With HSE06 hybrid DFT, we obtain for Mg2CdHgTeSe3 in P1 (remark: doubtful: it includes the strain energy of another functional's geometry) an energy of mixing from Mg2CdHgTe4 and Mg2CdHgSe4 in the I-4 structure of 8.163 meV/atom.